DFT results

At the WC level, the (100) CoPt3 surface (I4/mmm, No. 139) (5.7 Å film) (remark: doubtful) shows a near-EF spin polarization of -47.26 %.

According to DFT-LDA, a Nb-on-Ti substitution in Sr3Ti2RuO9 (Cmmm, No. 65) (1 in 4) (remark: doubtful) has a near-EF spin polarization of -5.76 %.

At the GGA-PBEsol level, the (11-20) EuPdP surface (P63/mmc, No. 194) (4.1 Å film) shows a near-EF spin polarization of 55.58 % and a largest local magnetic moment (spin contribution) of 6.637 μB.

At the r²SCAN level, the (110) MnAu2Zn surface (Fm-3m, No. 225) (8.9 Å film) (remark: doubtful) shows a near-EF spin polarization of -6.90 %.

At the r²SCAN level, an Ir-on-Co substitution in VCo2Ga (Fm-3m, No. 225) (25% Ir) (remark: doubtful: the average over energy may be far from the value at the Fermi level itself, and can even change the other way) shows a near-EF spin polarization of 79.33 %.

At the vdW-DF2 level, the (010) CoCuInBi surface (Pmc21, No. 26) (5.5 Å film) (remark: doubtful) shows a near-EF spin polarization of -34.66 %.

According to DFT-LDA, a Te-on-Se substitution (next to 1 Sn and 2 Ta) in VSn2TaSe8 (P2/m, No. 10) (1 in 16) (remark: doubtful: the cells may differ in a second way, such as a distortion that only some of them made, so their differences needn't come from the stated change) has a near-EF spin polarization of 26.91 %, a total magnetization of the cell of 1.455 μB and a largest local magnetic moment (spin contribution) of 0.991 μB.

At the r2SCAN+rVV10 level, a neutral Cu-on-Ti antisite defect in Cu2Ti3CrS8 (R-3m, No. 166) (28-atom cell) (remark: not the ground state; doubtful) shows a near-EF spin polarization of 10.26 % and a total magnetization of the cell of 4.774 μB.

According to HSEsol, Sc3Ir2Co (P-3m1, No. 164) (remark: doubtful: the average over energy may be far from the value at the Fermi level itself, and can even change the other way) has a near-EF spin polarization of 4.66 %.

According to HSE, Bi substituting for Ni in Ni3In (P63/mmc) (1 in 18) has a near-EF spin polarization of -16.78 %, a total magnetization of the cell of 7.866 μB and a largest local magnetic moment (spin contribution) of 0.846 μB.

According to HSE, a (100) thin film of YbRu2Si2 (about 8 Å thick, with Fe for the outermost Ru) has a near-EF spin polarization of -23.41 % and a largest local magnetic moment (spin contribution) of 2.760 μB.

According to OFR2, a neutral Sr monovacancy (5-fold site) in Sr3OsO6 (P-1, No. 2) (30-atom cell) has a near-EF spin polarization of 66.49 %, a total magnetization of the cell of 4 μB and a largest local magnetic moment (spin contribution) of 0.982 μB.